First-principles data

A neutral N vacancy in Ti5C4N [R-3m] (N-rich) was studied in DFT-r2SCAN, where its defect formation energy equals 2.69 eV.
Hf2ZnN [Cmcm] was studied in DFT-r2SCAN, where its elongation of the crystal's equilibrium form equals 1.02, its degree of flatness of the equilibrium particle shape equals 1.128, its area fraction of the dominant facet family in the Wulff shape equals 29 %, its average surface energy of the equilibrium crystal shape equals 1.86 J m⁻², its 5 nm particle formation energy equals -0.869 eV atom⁻¹ and its degree of sphericity of the equilibrium crystal habit equals 0.93.
monoclinic strontium monoaluminate (SrAl2O4) [P2_1] was studied in DFT-r2SCAN, where its self-trapped hole level depth equals 2.50 eV and its self-trapping energy EST of a hole equals 1.029 eV.
Within DFT-r2SCAN, Sr5LaO6 [C2/m] is found to have a theoretical density of 5.44 g/cm^3, an energy relative to competing phases of 43 meV per atom, an E_coh of 5.45 eV atom⁻¹ and a DOS at the Fermi level of 0.18 per eV per atom.
Within DFT-HSE06, Hf3ZrO8 [P-1] is found to have a static dielectric constant κ of 17.4.
Within r²SCAN+rVV10, GaTeCl [Pnnm] is found to have a shear modulus of 15 GPa and a Young's modulus of elasticity of 38 GPa.
Within revTPSS, Ti3SiN [Cmcm] is found to have a heat of formation of -1.29 eV atom⁻¹.
Na4Sn2Si3O12 [R-3c] was studied in DFT-r2SCAN, where its self-trapped hole level depth equals 2.01 eV and its self-trapping energy EST of a hole equals 0.655 eV.